Task: estimate the G0W0@ωB97X-D3(BJ)//ωB97X-D3(BJ) result for gaseous SiEt(OMe) (name: ethyl(methoxo)silicon) (remark: not checked against measurements).
Answer: binding energy of occupied level 11 (counted from the highest, with levels of like energy grouped) 20.3 eV, binding energy of occupied level 12 (counted from the highest, with levels of like energy grouped) 22.6 eV, binding energy of occupied level 13 (counted from the highest, with levels of like energy grouped) 24.0 eV and binding energy of occupied level 14 (counted from the highest, with levels of like energy grouped) 31.2 eV